DFT results

HSE06 hybrid DFT run on USrBa2O6 [R-3, no. 148] (remark: or more) finished: me* (HSE06, lightest direction) = 50 mₑ, maximum eigenvalue of the electron effective mass tensor at the HSE06 level = 50 mₑ
HSE06 hybrid DFT run on BaSrTi2O6 [I4mm], carriers: electrons finished: me* (HSE06, lightest direction) = 0.44 mₑ, maximum eigenvalue of the electron effective mass tensor at the HSE06 level = 7.79 mₑ, assured conduction-band density of states effective mass at the HSE06 level = 1.09 mₑ, HSE06 conduction-band complexity factor = 2.2, assured electron complexity factor (HSE06) = 2.2, minimum vertical separation between the two lowest conduction bands near the CBM (HSE06) = 0.31 eV
HSE06 hybrid DFT run on AlGeTe3 [P-31m], carriers: electrons finished: me* (HSE06, lightest direction) = 0.33 mₑ, maximum eigenvalue of the electron effective mass tensor at the HSE06 level = 1.75 mₑ, assured conduction-band density of states effective mass at the HSE06 level = 0.21 mₑ, HSE06 conduction-band complexity factor = 1.8, assured electron complexity factor (HSE06) = 1.2, minimum vertical separation between the two lowest conduction bands near the CBM (HSE06) = 0.03 eV
HSE06 hybrid DFT run on SrMg2Sb2 [P-3m1], carriers: electrons finished: me* (HSE06, lightest direction) = 0.23 mₑ, maximum eigenvalue of the electron effective mass tensor at the HSE06 level = 1.27 mₑ, assured conduction-band density of states effective mass at the HSE06 level = 1.06 mₑ, HSE06 conduction-band complexity factor = 6.3, assured electron complexity factor (HSE06) = 6.3, minimum vertical separation between the two lowest conduction bands near the CBM (HSE06) = 1.11 eV